Computed values

YCo4P2 [P42/mnm, No. 136] by r²SCAN with spin–orbit coupling -> MAE per unit volume 0.52 MJ/m³, magnetocrystalline energy 0.074 meV per magnetic atom, magnetic anisotropy field HK 1.8 T, κ (magnetic hardness) 1.13, theoretical limit of the magnetic energy product (BH)_max 102 kJ/m³
CrZn2Al [P4/mmm, No. 123] by r²SCAN with spin–orbit coupling -> MAE per unit volume -0.12 MJ/m³, magnetocrystalline energy -0.042 meV per magnetic atom
MgFePd2 [P4/mmm] by r²SCAN with spin–orbit coupling -> MAE per unit volume -0.77 MJ/m³, magnetocrystalline energy -0.28 meV per magnetic atom
Cs2NaMoBr6 [Fm-3m] by r²SCAN with spin–orbit coupling -> MAE per unit volume -0.0014 MJ/m³, magnetocrystalline energy -0.0028 meV per magnetic atom
Mn3Si4 [I4/mmm, No. 139] by r²SCAN with spin–orbit coupling -> MAE per unit volume 0.081 MJ/m³, magnetocrystalline energy 0.039 meV per magnetic atom
C6H10GdN3O11P2 [C2/c, No. 15] by r²SCAN with spin–orbit coupling -> MAE per unit volume 0.030 MJ/m³, magnetocrystalline energy 0.065 meV per magnetic atom
YVSn [P4/nmm, No. 129] by r²SCAN with spin–orbit coupling -> MAE per unit volume 0.61 MJ/m³, magnetocrystalline energy 0.27 meV per magnetic atom
YCoGa [C2/m] by r²SCAN with spin–orbit coupling -> MAE per unit volume 0.10 MJ/m³, magnetocrystalline energy 0.036 meV per magnetic atom
Ni5Al [C2/m, No. 12] by r²SCAN with spin–orbit coupling -> MAE per unit volume 0.41 MJ/m³, magnetocrystalline energy 0.033 meV per magnetic atom, magnetic anisotropy field HK 2.5 T, κ (magnetic hardness) 1.76, theoretical limit of the magnetic energy product (BH)_max 33 kJ/m³
HfTaMn4 [P-3m1] by r²SCAN with spin–orbit coupling -> MAE per unit volume 2.35 MJ/m³, magnetocrystalline energy 0.33 meV per magnetic atom
Cr2CoIr5 [Amm2, No. 38] by r²SCAN with spin–orbit coupling -> MAE per unit volume 4.65 MJ/m³, magnetocrystalline energy 1.0 meV per magnetic atom
ordered Ba0.5Sr0.5Fe2O4 [P-31m, No. 162] by r²SCAN with spin–orbit coupling -> MAE per unit volume 0.080 MJ/m³, magnetocrystalline energy 0.026 meV per magnetic atom
Zr5Fe4Cu [P4/mmm] by r²SCAN with spin–orbit coupling -> MAE per unit volume 0.15 MJ/m³, magnetocrystalline energy 0.038 meV per magnetic atom
Y2Mg2Co [C2/c] by r²SCAN with spin–orbit coupling -> MAE per unit volume 0.030 MJ/m³, magnetocrystalline energy 0.022 meV per magnetic atom
TiVZn4 [P4/mmm, No. 123] by r²SCAN with spin–orbit coupling -> MAE per unit volume 0.024 MJ/m³, magnetocrystalline energy 0.0064 meV per magnetic atom
MoCo2Pt [I-4m2, No. 119] by r²SCAN with spin–orbit coupling -> MAE per unit volume 0.081 MJ/m³, magnetocrystalline energy 0.013 meV per magnetic atom